| formula | space group | system | method | computed VBM–CBM gap [eV] |
|---|---|---|---|---|
| Al3GaP4 | P-43m | +1.6% biaxial strain in the (111) plane | HSE06@PBE | 2.2 |